Calculated properties

Calculations on the point defect Cu(Pd) in Pd4NiAlP (palladium nickel aluminum phosphide) [No. 123] (1/16 substitution) with r²SCAN+rVV10 yield a density of states within about 0.4 eV of the Fermi level of 0.263 states/eV per atom.
Calculations on Hf5Zr2N2 (hafnium zirconium nitride) [No. 12] with DFT-PBEsol yield a volume of 17.7 Å³/atom.